First-principles data

formula & symmetry & case & functional & remark & result \\
\hline
Sc$_{3}$Cu (010) & Pnma & slab thickness = 4.3 Å & vdW-DF-cx & - & E$_{vac}$ − E$_{F}$ 2.20 eV \\
YFe$_{4}$Ge$_{2}$ (100) & P4$_{2}$/mnm & slab thickness = 7.1 Å & GGA-PBEsol & - & E$_{vac}$ − E$_{F}$ 4.63 eV \\
YbMnSb$_{2}$ & P4/nmm & Pb on the Sb site (8-fold site), substituted fraction x = 1/16 & LDA & doubtful & substitution energy 0.70 eV \\
ScIn$_{2}$CrS$_{6}$ & R3 & neutral Li interstitial, vs. pure elements, 40 atoms/cell & GGA-PBEsol & - & defect formation enthalpy ΔH$_{f}$ -1.24 eV \\
wurtzite ZnS & - & Pt on the Zn site, substituted fraction x = 1/18 & r²SCAN & - & substitution energy 3.26 eV \\
SrNi$_{3}$Ge$_{2}$ (10$\bar{1}$0) & P6$_{3}$/mmc & slab thickness = 3.5 Å & GGA-PBEsol & - & N(E) within ~0.2 eV of E$_{F}$ 1.000 states/eV per atom \\
LiSr$_{2}$Fe$_{2}$N$_{3}$ & C2/c & - & HSE & - & calculated widest band gap in the vicinity of the Fermi level 1.658 eV; calculated highest occupied to lowest unoccupied eigenvalue gap 1.658 eV; largest local magnetic moment (spin contribution) 3.003 μB \\
VRuO3 & P-1 & (010) surface, 8.5 Å film & r²SCAN & doubtful & calculated bandgap energy 0.00 eV \\
Heusler MnCo$_{2}$Ge & - & Sb on the Mn site, substituted fraction x = 1/8 & optB86b-vdW & - & N(E) within ~0.4 eV of E$_{F}$ 0.437 states/eV per atom; spin polarization near the Fermi level 35.04 %; largest local magnetic moment (spin contribution) 3.120 μB \\
RhCo4 & R-3m & - & r²SCAN & - & N(E) within ~0.2 eV of E$_{F}$ 0.873 states/eV per atom; spin polarization near the Fermi level -68.15 %; largest local magnetic moment (spin contribution) 1.973 μB \\
YZrSe$_{3}$ (010) & P2$_{1}$/m & slab thickness = 5.7 Å & LDA & doubtful: it includes the strain energy of another functional's geometry & E$_{surf}$ 0.97 J/m² \\
ZnIn$_{2}$GeN$_{4}$ (100) & I$\bar{4}$2m & slab thickness = 7.1 Å & r²SCAN & - & E$_{vac}$ − E$_{F}$ 5.88 eV \\